[r²SCAN] monoclinic HfO2 in P21/c, N on O's site next to a vacancy of O, on the O site with 3 Hf neighbours at a mean 2.08 Å and the O site with 3 Hf neighbours at a mean 2.08 Å, net spin 0 μB at charge +3 and 1 μB at charge +2, in a metastable form at charge +3 (remark: one charge is never the lowest (negative U); from an extrapolated curve; such values missed their lab check): E(q = +3, Req of q = +2) − E(q = +3, Req of q = +3) = 1.49 eV
[HSE] Ga vacancy point defect near the junction of GaN(0001) and Al0.25Ga0.75N lattice-coherent with it in the plane, in Al0.25Ga0.75N, 6.1 Å from interface 2 (GaN (000-1), N face, against Al0.25Ga0.75N), 4 N neighbours (remark: one site in one model; a broken-symmetry spin state): total spin moment in charge state +1 = 0.00 μ_B, shortest distance between N atoms on opposite sides of the vacancy, charge state +1 = 3.59 angstrom, maximum on-site spin moment from Hirshfeld partitioning, on N, charge state +1 = 0.75 μ_B
[optB86b-vdW on r2SCAN geometries] CoSi2 in Fm-3m, Be on Co's site, rich limits set by the pure elements or spontaneous vacancies, ignoring other compounds (remark: not checked against measurements): solution energy of Be under Co-rich conditions, relative to bulk Be = 1.41 eV, solution energy of Be under Si-rich conditions, relative to bulk Be = 0.07 eV
[rev-vdW-DF2] SiBr4 adsorbed on Si-terminated Mo3Si(110) precovered with 11.8 Si per nm², 1.35 nm² cell: net charge of the adsorbed species by Bader analysis = -0.02 e, adsorption-induced work function shift Δφ = -0.15 eV, highest adsorbate normal-mode frequency (harmonic approximation) = 470 1/cm
[r2SCAN+rVV10] threefold-coordinated Si atom with one dangling bond and three Si neighbours, near the interface between HfO2 and Si(001), 0.7 Å into the Si from interface 2, the lower (001) face of Si against HfO2, total charge 0, reaction: Si-H + H2O → Si-OH + H2 (remark: one path at one site in one model; an end point may not be fully relaxed; more than one step, with one saddle converged; not checked against measurements): forward reaction barrier = 0.74 eV
[harmonic transition-state theory on rev-vdW-DF2] CH3CH2OH* → CH3CHOH* + H* on Ru(0001) precovered with 1.3 dmpd nm⁻², 1.59 nm² cell, dmpd: 2,4-dimethylpentadienyl (remark: this method missed its lab check on clean surfaces' barriers): log10(kf/s⁻¹) at 200 °C = 6.6, log10(kf/s⁻¹) at 300 °C = 7.6, log10(kf/s⁻¹) at 400 °C = 8.3, base-10 logarithm of the per-site reverse rate constant in s⁻¹ at 300 °C and unit coverages = 5.7
[ωB97M-V//ωB97X-D3(BJ)] reactant complex of the gas-phase abstraction Al(CH3CH(CH3)O)(CH3)2 + F → Al(CH3CH(CH3)O)(CH2)(CH3) + HF, spin doublet (remark: not checked against measurements): enthalpy relative to the separated reactants at 298 K = -340.4 kJ/mol
[r2SCAN+rVV10] 3-atom rhenium nucleus on the clean distorted cubic TaN(100) surface, lowest-energy isomer identified, without surface reaction (remark: this method missed its lab check; rests on an intact structure that is metastable against reacting with the surface; the slab's magnetism may be an artefact; a soft, vacancy-free slab, unlike the real crystal): binding energy per atom relative to isolated adatoms (positive = bound) = 1.07 eV, ΔE for detaching one adatom to infinite separation on the surface = 1.78 eV, ΔE per atom relative to bulk metal = 2.64 eV, per-atom atomisation energy of the adsorbed cluster into gas-phase atoms, leaving the clean slab = 5.32 eV